Relaxed structures from a DFT study of ScCp2 adsorbed on Sc/Si-terminated ScSi(010) (axes c < a < b)

They can include metastable forms and reference structures, such as a clean host or a free molecule. Learned potentials proposed many of the starting structures, and made any amorphous part.

A slab (C10H10Sc45Si44), relaxed in rev-vdW-DF2 with the first 44 atoms held:
109
Lattice="13.552 0 0 -4.034 11.804 0 0 0 27.5" pbc="T T F"
Sc 0.741 0.536 6
Sc 8.998 1.61 6
Sc 3.703 2.683 6
Sc 11.96 3.756 6
Sc 6.666 4.829 6
Sc 1.371 5.902 6
Sc 9.628 6.975 6
Sc 4.334 8.048 6
Sc -0.961 9.121 6
Sc 7.296 10.194 6
Sc 2.001 11.267 6
Si 3.388 0 6.562
Si 11.645 1.073 6.562
Si 6.35 2.146 6.562
Si 1.056 3.219 6.562
Si 9.313 4.292 6.562
Si 4.018 5.365 6.562
Si -1.276 6.439 6.562
Si 6.981 7.512 6.562
Si 1.686 8.585 6.562
Si 9.943 9.658 6.562
Si 4.649 10.731 6.562
Si 10.164 0 8.182
Si 4.869 1.073 8.182
Si -0.425 2.146 8.182
Si 7.832 3.219 8.182
Si 2.537 4.292 8.182
Si 10.794 5.365 8.182
Si 5.5 6.439 8.182
Si 0.205 7.512 8.182
Si 8.462 8.585 8.182
Si 3.167 9.658 8.182
Si -2.127 10.731 8.182
Sc 7.517 0.536 8.744
Sc 2.222 1.61 8.744
Sc 10.479 2.683 8.744
Sc 5.184 3.756 8.744
Sc -0.11 4.829 8.744
Sc 8.147 5.902 8.744
Sc 2.852 6.975 8.744
Sc -2.442 8.048 8.744
Sc 5.815 9.121 8.744
Sc 0.52 10.194 8.744
Sc 8.777 11.267 8.744
Sc 4.872 1.074 10.941
Sc -0.428 2.151 10.948
Sc 7.827 3.215 10.944
Sc 2.542 4.296 10.944
Sc 10.797 5.361 10.948
Sc 5.497 6.438 10.941
Sc 0.21 7.514 10.942
Sc 8.457 8.583 10.926
Sc 3.168 9.658 10.941
Sc -2.122 10.732 10.926
Sc 6.125 11.802 10.942
Si 7.522 0.539 11.497
Si 2.226 1.616 11.488
Si 10.476 2.68 11.517
Si 5.185 3.756 11.499
Si -0.107 4.832 11.516
Si 8.143 5.896 11.488
Si 2.848 6.972 11.497
Si -2.439 8.05 11.486
Si 5.815 9.123 11.496
Si 0.52 10.193 11.496
Si 8.774 11.266 11.486
Si 0.757 0.513 13.082
Si 9.612 6.998 13.082
Si 8.993 1.607 13.178
Si 3.697 2.682 13.174
Si 11.961 3.756 13.15
Si 6.672 4.83 13.174
Si 1.376 5.905 13.178
Si 4.333 8.05 13.168
Si -0.962 9.112 13.167
Si 7.297 10.204 13.167
Si 2.002 11.266 13.168
Sc 11.662 1.096 13.641
Sc 6.349 2.146 13.572
Sc 1.031 3.213 13.638
Sc 9.339 4.298 13.639
Sc 4.02 5.366 13.572
Sc -1.292 6.416 13.64
Sc 6.986 7.518 13.56
Sc 1.686 8.585 13.572
Sc 9.944 9.658 13.551
Sc 4.649 10.731 13.572
Sc -0.65 11.798 13.56
H 12.733 0.47 15.448
H 1.289 1.987 15.424
H 9.082 5.522 15.428
H -2.363 7.042 15.447
Sc 11.962 3.756 15.935
C 12.733 1.448 15.979
C 0.368 2.305 15.964
C 10.003 5.206 15.966
C 11.19 6.064 15.978
C 12.095 1.644 17.247
C 0.406 2.987 17.223
C 9.969 4.525 17.226
C -1.722 5.869 17.245
H 1.172 3.696 17.535
H 9.204 3.816 17.539
H 11.188 1.143 17.581
H -0.814 6.37 17.577
C -0.692 2.56 17.999
C 11.067 4.953 17.999
H -0.923 2.901 19.004
H 11.301 4.613 19.003

A slab (C10H10Sc45Si44), relaxed in rev-vdW-DF2 with the first 44 atoms held:
109
Lattice="13.552 0 0 -4.034 11.804 0 0 0 27.5" pbc="T T F"
Sc 0.741 0.536 6
Sc 8.998 1.61 6
Sc 3.703 2.683 6
Sc 11.96 3.756 6
Sc 6.666 4.829 6
Sc 1.371 5.902 6
Sc 9.628 6.975 6
Sc 4.334 8.048 6
Sc -0.961 9.121 6
Sc 7.296 10.194 6
Sc 2.001 11.267 6
Si 3.388 0 6.562
Si 11.645 1.073 6.562
Si 6.35 2.146 6.562
Si 1.056 3.219 6.562
Si 9.313 4.292 6.562
Si 4.018 5.365 6.562
Si -1.276 6.439 6.562
Si 6.981 7.512 6.562
Si 1.686 8.585 6.562
Si 9.943 9.658 6.562
Si 4.649 10.731 6.562
Si 10.164 0 8.182
Si 4.869 1.073 8.182
Si -0.425 2.146 8.182
Si 7.832 3.219 8.182
Si 2.537 4.292 8.182
Si 10.794 5.365 8.182
Si 5.5 6.439 8.182
Si 0.205 7.512 8.182
Si 8.462 8.585 8.182
Si 3.167 9.658 8.182
Si -2.127 10.731 8.182
Sc 7.517 0.536 8.744
Sc 2.222 1.61 8.744
Sc 10.479 2.683 8.744
Sc 5.184 3.756 8.744
Sc -0.11 4.829 8.744
Sc 8.147 5.902 8.744
Sc 2.852 6.975 8.744
Sc -2.442 8.048 8.744
Sc 5.815 9.121 8.744
Sc 0.52 10.194 8.744
Sc 8.777 11.267 8.744
Sc 4.874 1.077 10.944
Sc -0.423 2.142 10.948
Sc 7.829 3.219 10.941
Sc 2.542 4.295 10.942
Sc 10.789 5.364 10.926
Sc 5.5 6.439 10.941
Sc 0.21 7.513 10.926
Sc 8.457 8.583 10.942
Sc 3.17 9.659 10.941
Sc -2.13 10.736 10.948
Sc 6.126 11.8 10.944
Si 7.517 0.537 11.498
Si 2.225 1.612 11.517
Si 10.475 2.677 11.488
Si 5.18 3.753 11.497
Si -0.107 4.83 11.486
Si 8.147 5.904 11.496
Si 2.852 6.973 11.496
Si -2.446 8.047 11.486
Si 5.82 9.124 11.497
Si 0.524 10.2 11.488
Si 8.774 11.265 11.517
Si 11.944 3.779 13.082
Si -0.945 9.098 13.082
Si 0.741 0.537 13.15
Si 9.004 1.611 13.174
Si 3.708 2.686 13.178
Si 6.665 4.83 13.168
Si 1.37 5.893 13.167
Si 9.629 6.985 13.167
Si 4.334 8.047 13.168
Si 7.291 10.191 13.178
Si 1.995 11.267 13.174
Sc 11.671 1.079 13.638
Sc 6.352 2.147 13.572
Sc 1.04 3.197 13.641
Sc 9.317 4.299 13.56
Sc 4.018 5.365 13.572
Sc -1.276 6.439 13.55
Sc 6.981 7.512 13.572
Sc 1.682 8.578 13.56
Sc 9.96 9.681 13.642
Sc 4.647 10.731 13.572
Sc -0.671 11.798 13.637
H 11.414 2.305 15.424
H -0.416 10.569 15.42
H -0.031 3.822 15.45
H -2.527 9.055 15.456
Sc 0.742 0.537 15.935
C 12.334 1.986 15.964
C -0.031 2.844 15.98
C -2.521 10.034 15.984
C -1.334 10.89 15.961
C 12.296 1.303 17.223
C 0.606 2.648 17.249
C -1.291 11.577 17.218
C -3.154 10.235 17.254
H 3.51 0.483 17.523
H 11.531 0.593 17.533
H 1.513 3.149 17.583
H 9.492 9.736 17.595
C -0.159 1.73 17.999
C -2.385 11.154 17.999
H 0.073 1.386 19.003
H -2.612 11.5 19.003

A slab (C10H10Sc45Si44), relaxed in rev-vdW-DF2 with the first 44 atoms held:
109
Lattice="13.552 0 0 -4.034 11.804 0 0 0 27.5" pbc="T T F"
Sc 0.741 0.536 6
Sc 8.998 1.61 6
Sc 3.703 2.683 6
Sc 11.96 3.756 6
Sc 6.666 4.829 6
Sc 1.371 5.902 6
Sc 9.628 6.975 6
Sc 4.334 8.048 6
Sc -0.961 9.121 6
Sc 7.296 10.194 6
Sc 2.001 11.267 6
Si 3.388 0 6.562
Si 11.645 1.073 6.562
Si 6.35 2.146 6.562
Si 1.056 3.219 6.562
Si 9.313 4.292 6.562
Si 4.018 5.365 6.562
Si -1.276 6.439 6.562
Si 6.981 7.512 6.562
Si 1.686 8.585 6.562
Si 9.943 9.658 6.562
Si 4.649 10.731 6.562
Si 10.164 0 8.182
Si 4.869 1.073 8.182
Si -0.425 2.146 8.182
Si 7.832 3.219 8.182
Si 2.537 4.292 8.182
Si 10.794 5.365 8.182
Si 5.5 6.439 8.182
Si 0.205 7.512 8.182
Si 8.462 8.585 8.182
Si 3.167 9.658 8.182
Si -2.127 10.731 8.182
Sc 7.517 0.536 8.744
Sc 2.222 1.61 8.744
Sc 10.479 2.683 8.744
Sc 5.184 3.756 8.744
Sc -0.11 4.829 8.744
Sc 8.147 5.902 8.744
Sc 2.852 6.975 8.744
Sc -2.442 8.048 8.744
Sc 5.815 9.121 8.744
Sc 0.52 10.194 8.744
Sc 8.777 11.267 8.744
Sc 10.169 0.002 10.942
Sc 4.864 1.072 10.926
Sc -0.426 2.146 10.941
Sc 7.837 3.221 10.926
Sc 2.532 4.29 10.942
Sc 10.797 5.367 10.941
Sc 5.497 6.443 10.948
Sc 0.2 7.508 10.944
Sc 8.467 8.589 10.944
Sc 3.17 9.653 10.948
Sc -2.13 10.73 10.941
Si 7.52 0.538 11.486
Si 2.221 1.611 11.496
Si 10.479 2.681 11.496
Si 5.181 3.754 11.486
Si -0.106 4.832 11.497
Si 8.151 5.908 11.488
Si 2.849 6.973 11.516
Si -2.443 8.048 11.499
Si 5.818 9.123 11.517
Si 0.516 10.188 11.488
Si 8.773 11.264 11.497
Si 6.683 4.806 13.082
Si 1.984 11.29 13.082
Si 0.74 0.538 13.168
Si 8.997 1.601 13.166
Si 3.704 2.692 13.166
Si 11.961 3.755 13.168
Si 1.365 5.9 13.178
Si 9.621 6.974 13.175
Si 4.333 8.048 13.15
Si -0.955 9.122 13.174
Si 7.301 10.197 13.178
Sc 3.392 0.006 13.56
Sc 11.645 1.073 13.572
Sc 6.35 2.146 13.55
Sc 1.056 3.219 13.572
Sc 9.308 4.286 13.56
Sc 4.033 5.387 13.637
Sc -1.279 6.438 13.572
Sc 6.955 7.505 13.641
Sc 1.712 8.592 13.641
Sc 9.945 9.658 13.572
Sc 4.634 10.709 13.638
H 5.116 4.761 15.426
H 7.215 6.291 15.447
H 1.451 9.805 15.446
H 3.55 11.334 15.428
Sc 4.333 8.048 15.935
C 5.101 5.735 15.966
C 6.286 6.596 15.978
C 2.38 9.499 15.977
C 3.564 10.36 15.966
C 4.443 5.914 17.226
C 6.3 7.265 17.246
C 2.363 8.83 17.244
C 4.221 10.18 17.227
H 3.532 5.407 17.538
H 5.133 10.687 17.541
H 7.059 7.972 17.578
H 1.604 8.123 17.575
C 5.192 6.824 17.999
C 3.471 9.27 17.999
H 4.941 7.152 19.004
H 3.72 8.941 19.004
